Simulation summary

Formula & Symmetry & Case & Method & Calculated bandgap energy [eV] \\
\hline
B3N2As & No. 119 & - & HSE06@PBE & 1.57 \\
Sr2ZnN2 & I4/mmm & +2.25% biaxial strain in the (001) plane & RPBE & 0.95 \\
SnSiC2 & P-4m2 & - & DFT (PBEsol) & 1.05 \\
antifluorite Li2S & - & external pressure of 6 GPa & GW (G0W0@PBE) & 4.88 \\